DFT results

1. Mg2Pd8Se (Immm): DFT (r2SCAN) interband ε2 (3 eV) 11, interband ε2 (5 eV) 5.5
2. NiPtCuGa (Pmmm, orthorhombic): DFT (r2SCAN) interband ε2 (0.5 eV) 54, interband ε2 (0.75 eV) 82, interband ε2 (1 eV) 60, interband ε2 (1.25 eV) 36, interband ε2 (1.5 eV) 31, interband ε2 (2 eV) 22